DFT results

According to QSGW with the vertex, ZrSe3 (P21/m) (on the r2SCAN+rVV10 structure) has a calculated direct gap E_g^dir of 1.59 eV.

According to B3LYP, palladium thiophosphate (P-3m1, #164) (lattice parameters and atomic positions from r2SCAN+rVV10) has a calculated direct gap E_g^dir of 3.13 eV.